First-principles data

* Ga$_{3}$Al$_{2}$BAs$_{6}$ [Cm]: DFT (PBEsol) conduction-band effective mass 0.08 mₑ
* Mg$_{2}$CdZnO$_{4}$ [I-42m]: HSE06 hybrid DFT conduction-band effective mass 0.30 mₑ
* BSe [Fmm2]: HISS (remark: doubtful) conduction-band effective mass 0.35 mₑ
* Mg2AgGaS4 [I-42m]: LAK conduction-band effective mass 0.27 mₑ
* Fr$_{2}$NaAsBr$_{6}$ [Fm-3m]: r2SCAN meta-GGA conduction-band effective mass 0.43 mₑ
* K$_{4}$Ag$_{2}$SbBi [Amm2]: DFT-LDA conduction-band effective mass 0.38 mₑ
* Na2LiNb3Rh3In3 [Imm2]: r2SCAN meta-GGA (remark: doubtful) conduction-band effective mass 0.23 mₑ
* YAlO3 [Imma]: r2SCAN meta-GGA conduction-band effective mass 0.77 mₑ
* SrMgZnSb$_{2}$O$_{8}$ [P3]: optB88-vdW conduction-band effective mass 0.42 mₑ
* Bi$_{2}$OS$_{2}$ [C2/m]: rVV10 conduction-band effective mass 0.25 mₑ
* Cd$_{2}$SiGeP$_{3}$As [P1]: WC conduction-band effective mass 0.09 mₑ
* Ca$_{2}$Li$_{8}$AsP$_{3}$ [Pm]: r2SCAN meta-GGA (remark: doubtful) conduction-band effective mass 0.44 mₑ
* GaTaOCl4 [C2, monoclinic], freestanding sheet, 2L: HISS+SOC conduction-band effective mass 0.73 mₑ
* BaSrCd$_{2}$Cr$_{4}$O$_{16}$ [P-4m2]: DFT (PBEsol) (remark: doubtful: two programs disagree under PBEsol) conduction-band effective mass 1.87 mₑ
* Ca$_{4}$GeS$_{5}$ [I4]: TPSS (remark: doubtful) conduction-band effective mass 0.44 mₑ
* Li2RaGeTeSe3 [Cm]: MS0 conduction-band effective mass 0.42 mₑ